DFT results

## α-cristobalite SiO2(101) with 4.9 single silanols per nm², surface O atom (bonded to H and Si, and to Al of the adsorbate; donating an H bond to O; level with the adsorbate-free surface's top heavy atom) beside intact adsorbed Al2Cl6, coverage 0.61 per nm²
r2SCAN ΔSCF on r2SCAN+rVV10 geometries results
remark: its lab check passed, but had no case like this; partly dissociated, with a bond stretched by over 18%; at best metastable, as a reacted form is lower
core-level O 1s binding energy (from the vacuum level of the adsorbate-free surface, calibrated to one measured line): 540.40 eV
core-level O 1s binding-energy shift (relative to the substrate's own line): 2.43 eV
initial-state part of the O 1s shift (relative to the substrate's own line): 2.24 eV
final-state (screening) part of the O 1s shift (relative to the substrate's own line): 0.19 eV